Simulation summary

PBEsol predicts that CaMgO6Sn2 (Amm2) (SL with (m, n) = (1, 1)) has a one-third of the trace of the high-frequency dielectric tensor of 4.329 and a n_avg (long-wavelength limit, mean over directions) of 2.081.

LDA predicts that ordered Rb0.5K0.5CuC2 (P-4m2) (SL with (m, n) = (1, 1)) (remark: doubtful: it relaxed to a cell whose proportions differ from the given one's by over 8%) has a one-third of the trace of the high-frequency dielectric tensor of 4.286, an optical absorption threshold at 10 per micron of 2.096 eV, an optical reflectance for 589 nm light of 24.91 %, a refractive index at 589 nm of 2.900, an absorption index k at 589 nm of 0.490 and a refractive index at 193 nm of 1.591.